K3NiO4 (I-42m, #121) / r2SCAN / heat of formation: -1.12 eV/atom
K4Si5 (I4, #79) / HSE06 / theoretical band gap E_g: 1.62 eV
TlBr (P4/nmm, #129) / PBE / crystal density: 6.94 g cm⁻³ / formation energy with respect to competing phases: 44 meV atom⁻¹ / cohesive energy E_c: 2.53 eV/atom; vs measured: TlBr (Pm-3m): density 7.54 g/cm³ (single crystal, 240 K), cohesive energy 111.5 kcal/mol (experimental atomization energy per formula unit)
As4S3 (R3, #146) / r2SCAN / heat of formation: -0.07 eV/atom
Na4Gd2O5 (I4/mmm, #139) / r2SCAN / highest magnetic moment on any atom: 6.83 μB / magnetization: 0.00 T / ferromagnetic stabilization energy relative to the lowest competing magnetic order: -1 meV per magnetic atom
Cr4Mn3As3 (I4/mmm, #139) / PBE / heat of formation: -0.04 eV/atom
Ag4GeTe3 (P63/mmc, #194) / PBE / heat of formation: -0.04 eV/atom
tetragonal BaCu2S2 / an optimally tuned hybrid with spin-orbit coupling / theoretical band gap E_g: 1.55 eV; vs measured: BaCu2S2 (α, Pnma): band gap 2.3 eV
La2EuMg3 (P-3m1, #164) / r2SCAN / heat of formation: -0.10 eV/atom
Li2(H2PO4)2·H2O (P1, #1) / r²SCAN+D4 / total magnetic moment per atom: 0.00 μB per atom
Tl2MnO3 (P21/m) / r²SCAN+U / heat of formation: -1.29 eV/atom
Zr3Ru4SnTe2 (P3m1, #156) / r2SCAN / heat of formation: -0.68 eV/atom
Li4Fe3O8 (P1, #1) / r²SCAN+U / cell volume per atom: 9.0 Å³ per atom
Rb3Li2I5 (Imm2, #44) / HSE06 / theoretical band gap E_g: 4.64 eV
Rb2BiCuCl6 (Fm-3m, #225) / HSEsol / theoretical band gap E_g: 2.09 eV
LiRhBe8 (P-6m2, #187) / PBE / total magnetic moment per atom: 0.00 μB per atom